First-principles data

| compound | case | method | remark | result |
|---|---|---|---|---|
| reaction cyclo[CH(O)CHCHCHCH]* → (Cp)* + O* on Rh(111) precovered with 9.9 O per nm² | surface cell area 1.01 nm² | rev-vdW-DF2 | not checked against measurements; the layer rearranges into a higher form than its reference, and a lower one may exist; the search may have missed a lower arrangement of the layer | ΔE of reaction with adsorbates at infinite separation -0.44 eV |
| non-crystalline Y2O3 | reaction Y-O + NH3 → Y-NH2 + H-O of one molecule with one Y-O bond, at one 2.33 Å Y–O bond chosen for a low-energy product, with the attacked Y bonded to 7 O and the leaving O bonded to 4 Y at 103°, 132° and 139° to the bond | r²SCAN on r²SCAN+rVV10 geometries | the same calculation in r2SCAN+rVV10 missed its lab check on reaction energies; a learned potential made the glass; other bonds change too; the search is unsure in glasses with a metal; includes a lasting rearrangement of the glass | net reaction energy E_rxn (reference: molecule in vacuum and empty glass matrix, negative values favorable) -0.32 eV |
| CH3CO* → CH3C* + O* step on the (001) face of Al/Cu-terminated η2-CuAl, indexed with b < c < a | - | RPBE//rev-vdW-DF2 | not checked against measurements | ΔE of reaction with adsorbates at infinite separation -0.27 eV |
| otherwise clean GaAs(110) | reaction PH2* + H* → PH* + H2(g) (elimination from an adsorbed fragment; the group's H leaves with the other site's H, and its P atom bonds to that site) at two bonded surface atoms (Ga-PH2 and As-H), 1.35 nm² cell | rev-vdW-DF2//r²SCAN+rVV10 | not checked against measurements | overall reaction energy, products separated 0.64 eV; ΔE(ads. products), pre-desorption reaction energy 0.59 eV; product desorption energy 0.05 eV |
| unpassivated Ta(110) surface | reaction AlHMe2 → AlMe2* + H* (dissociative adsorption), 1.23 nm² surface cell | rev-vdW-DF2//r²SCAN+rVV10 | not checked against measurements | energy of the product relative to the separated reactants -2.85 eV |
| reaction Hf(CH3O)(MeCp)2(CH3)* → Hf(MeCp)2(CH3)* + CH3O* on Hf/N-terminated HfN(100) | - | RPBE//rev-vdW-DF2 | this method puts whole depositions too far uphill | ΔE of reaction with adsorbates at infinite separation 0.13 eV |
| the reaction HBr* + O* → OH* + Br* on Mo/Si-terminated tetragonal MoSi2(110) | - | r²SCAN+rVV10//rev-vdW-DF2 | not checked against measurements | ΔE of reaction with adsorbates at infinite separation -0.91 eV |
| alpha-cristobalite SiO2 (101) surface, single silanol coverage 4.9 /nm² | reaction O-GaEt2* + OH → O-GaEt(OH)* + Et (ligand's substitution by a radical; following O-H* + GaEt3 → O-GaEt2* + C2H6; the grafted Ga is bonded to one O and one OH of the surface), 1.63 nm² surface cell | r²SCAN+rVV10 | not checked against measurements | reaction energy from separated reactants to separated products -1.78 eV; E_rxn at the most stable site found (separated products vs. separated reactants) -1.98 eV; reaction energy ΔE, separated reactants → adsorbed products (before desorption) -2.09 eV; product desorption energy 0.31 eV |
| amorphous SiO2 containing one OH for every six silicon atoms (simulated as Si36O75H6) | reaction Si-OH + CH3OH → Si-OCH3 + H2O of one molecule with one Si-OH bond, attack on the Si of one SiO4 unit, at a 1.62 Å bond selected for a low-lying product, leaving O attached to 1 H and 1 Si at an angle of 115° | r²SCAN+rVV10 | this method missed its lab check on reaction energies; the glass is a bond-switching model | reaction energy (relative to the gas-phase molecule and pristine glass, by-product in the gas phase, negative if exothermic) -0.18 eV |
| hydroxylated MgO(111), with 13.1 bridging OH per nm² | reaction O-H* + Si2Cl6 → O-Si(SiCl3)Cl2* + HCl (first ligand exchange; SiCl3 = trichlorosilyl), 0.91 nm² supercell | r²SCAN+rVV10 | not checked against measurements | reaction energy from separated reactants to separated products -1.20 eV; ΔE (separated reactants → adsorbed products, before desorption) -1.47 eV; gaseous product desorption energy 0.27 eV |
| Al2O3(0001) (α phase) with a hydroxylated surface of 5.1 terminal and 5.1 bridging OH per square nanometre | etch step *Al + *OH + HBr(g) → *Al-Br + H2O(g) (HBr turning OH into H2O), 1.37 nm² surface cell | RPBE//r²SCAN+rVV10 | not checked against measurements; other bonds change too | reaction energy from separated reactants to separated products 0.10 eV; energy of the adsorbed products relative to the separated reactants -0.21 eV |
| Br/Ge(111) at a coverage of one Br on every top-layer Ge atom | etch step (*Ge)3GeBr + HF(g) → (*Ge)2GeBrF + *GeH (HF breaking the Ge-Ge back bond), 1.25 nm² surface cell | HSE06-D3(BJ)//r²SCAN+rVV10 | not checked against measurements; other bonds change too; the product probably lies well above its usual form | E(product) − E(separated reactants) 1.69 eV |
| Ni(CH2CHCH2)_ads → Ni_ads + CH2CHCH2_ads step on the Al-terminated NiAl(100) surface | - | r²SCAN+rVV10//rev-vdW-DF2 | this method puts whole depositions too far uphill | ΔE of reaction with adsorbates at infinite separation 0.27 eV |
| non-crystalline InGaZnO4 | reaction Ga-O + NH3 → Ga-NH2 + H-O of one molecule with one Ga-O bond, min. found across such bonds | r²SCAN+rVV10 | this method missed its lab check on reaction energies; a learned potential made the glass; the search is unsure in glasses with a metal; the attacked bond doesn't fully break; includes a lasting rearrangement of the glass | net reaction energy E_rxn (reference: molecule in vacuum and empty glass matrix, negative values favorable) -0.22 eV |
| elementary step Ir(acac)* → Ir* + acac* at the Ir(100) surface | acac: acetylacetonate | optB88-vdW//rev-vdW-DF2 | this method puts whole depositions too far uphill | ΔE of reaction with adsorbates at infinite separation 0.08 eV |
| GaN(0001) 2×2 (N adatoms, H-covered) | reaction NH2(g) + H* → NH3(g) (abstraction by a radical) at a surface N adatom, 1.05 nm² surface cell | RPBE//r²SCAN+rVV10 | not checked against measurements | reaction energy from separated reactants to separated products -0.10 eV |
| Si3H8* → SiH3SiH2SiH2* + H* on Si-terminated TaSi2(10-12) with 11.8 Si/nm² preadsorbed | surface cell area 1.53 nm² | r²SCAN+rVV10//rev-vdW-DF2 | not checked against measurements | ΔE of reaction with adsorbates at infinite separation -1.44 eV |
| reaction Zr(CH3)* + H* → Zr* + CH4* on Al-terminated D023-ZrAl3(110) | - | RPBE//rev-vdW-DF2 | this method puts whole depositions too far uphill | ΔE of reaction with adsorbates at infinite separation 0.13 eV |
| (100) facet of LiF | ligand transfer F* + SiHCl(CH3)2 → H* + SiFCl(CH3)2, which hands H to a top Li atom (originally bonded to 5 F), 1.18 nm² surface cell | r²SCAN+rVV10 | not checked against measurements; a surface atom is also pulled from its site; the product has a lower form | reaction energy from the separated reactants to the separated products 3.19 eV; E_des of the gaseous product 0.85 eV |
| reaction Si3H8* → SiH3SiH2* + SiH3* on Ru/Si-terminated CsCl-type RuSi(110) precovered with 6.2 CO per nm² | surface cell area 0.97 nm² | RPBE//rev-vdW-DF2 | not checked against measurements; it may split as it lands | ΔE of reaction with adsorbates at infinite separation -0.64 eV |
| CH3CH2OH* → CH3CH2O* + H* on Ru(0001) already carrying 2.9 × 10¹⁴ PF3/cm² | surface cell area 1.02 nm² | r²SCAN+rVV10//rev-vdW-DF2 | not checked against measurements | ΔE of reaction with adsorbates at infinite separation -0.64 eV |
| non-crystalline WO3 | reaction W-O + H2O → W-OH + H-O of one molecule with one W-O bond, for cleavage of one 1.76 Å bond selected for a low transition-state energy, where the attacked W has 5 O neighbors and the departing O has 2 W neighbors, with an W–O–W angle of 126° | rev-vdW-DF2 on r²SCAN+rVV10 geometries | the same calculation in r2SCAN+rVV10 missed its lab check on reaction energies; a learned potential made the glass; other bonds change too; its cells are open ones, with large voids; the search is unsure in glasses with a metal | net reaction energy E_rxn (reference: molecule in vacuum and empty glass matrix, negative values favorable) -1.04 eV |
| Ta(CO)2* + CO* formation from Ta(CO)3* on the (10-11) plane of ε-TaN with a terminating N layer | - | optB88-vdW//rev-vdW-DF2 | this method puts whole depositions too far uphill | ΔE of reaction with adsorbates at infinite separation -0.05 eV |
| the reaction cyclo[C(CH2CH3)CH2CH2CHCH]* → EtCpH* + H* on Al-terminated Ni2Al3(10-11) | EtCpH: 1-ethylcyclopentadiene | r²SCAN+rVV10//rev-vdW-DF2 | not checked against measurements | ΔE of reaction with adsorbates at infinite separation -0.03 eV |
| fluorinated monoclinic HfO2(-111), with 18.3 F per nm² | ligand transfer F* + B(OCH3)3 → OCH3* + BF(OCH3)2, which hands OCH3 to a top Hf atom (originally bonded to 5 F and 3 O), 1.31 nm² cell | ωB97M-V//r²SCAN+rVV10 | not checked against measurements; other bonds change too; the starting site has a lower form; the surface is metastable, as it has a lower form | reaction energy before product desorption, relative to the separated reactants -0.63 eV |
| non-crystalline Ga2O3 | reaction Ga-O + H2S → Ga-SH + H-O of one molecule with one Ga-O bond, for one representative 1.88 Å Ga–O bond, attacked Ga coordinated by 4 O, leaving O by 3 Ga, at 123° and 136° to the breaking bond | PBE0-D3(BJ) on r²SCAN+rVV10 geometries | the same calculation in r2SCAN+rVV10 missed its lab check on reaction energies; a learned potential made the glass; other bonds change too; the search is unsure in glasses with a metal; the molecule falls apart with no barrier; includes a lasting rearrangement of the glass | net reaction energy E_rxn (reference: molecule in vacuum and empty glass matrix, negative values favorable) 2.12 eV |
| N2H4* → NH2NH* + H* on Mo(110) already carrying 3.6 × 10¹⁴ PF3/cm² | surface cell area 1.12 nm² | RPBE//rev-vdW-DF2 | not checked against measurements | ΔE of reaction with adsorbates at infinite separation -1.06 eV |
| Al(CH3CH(CH2)CH3)3F(ad) → Al(CH3CH(CH2)CH3)3(ad) + F(ad) on RuAl(100) (Al-terminated) | - | rev-vdW-DF2 | this method puts whole depositions too far uphill | ΔE of reaction with adsorbates at infinite separation 0.35 eV |
| dimerized Si(100)-(2×1) with one terminal Si-F bond per dimer atom | etch step (*Ge)(*Si)(*SiF)SiF + F(g) → (*Ge)(*SiF)SiF2 + *Si• (F• breaking the Si-Si back bond; Ge in place of one of the site's Si neighbours), 1.18 nm² surface cell | rev-vdW-DF2//r²SCAN+rVV10 | not checked against measurements | E(product) − E(separated reactants) -3.86 eV |
| the reaction Ti(N(CH3)2)2Cl2* → Ti(CH3NCH2)(N(CH3)2)Cl2* + H* on Si/Ti-terminated C54-TiSi2(131) (axes a < b < c) | - | optB88-vdW//rev-vdW-DF2 | this method puts whole depositions too far uphill | ΔE of reaction with adsorbates at infinite separation -0.08 eV |
| non-crystalline Zn2SiO4 | reaction Zn-O + H2 → Zn-H + H-O of one molecule with one Zn-O bond, avg. over 3 typical bond sites | rev-vdW-DF2 on r²SCAN+rVV10 geometries | the same calculation in r2SCAN+rVV10 missed its lab check on reaction energies; a learned potential made the glass; the search is unsure in glasses with a metal; reducing the cations instead may be far more favourable | net reaction energy E_rxn (reference: molecule in vacuum and empty glass matrix, negative values favorable) 1.54 eV |
| non-crystalline Zr2Al2O7 | reaction Al-O + HCl → Al-Cl + H-O of one molecule with one Al-O bond, reaction at Al in 5-fold O coordination, cleaving a representative 1.81 Å bond to O that is linked to 1 Al and 2 Zr at 101° and 125° to the cleaved bond | PBE0-D3(BJ) on r²SCAN+rVV10 geometries | the same calculation in r2SCAN+rVV10 missed its lab check on reaction energies; a learned potential made the glass; other bonds change too; the search is unsure in glasses with a metal; the molecule falls apart with no barrier; the attacked bond doesn't fully break | net reaction energy E_rxn (reference: molecule in vacuum and empty glass matrix, negative values favorable) 1.37 eV |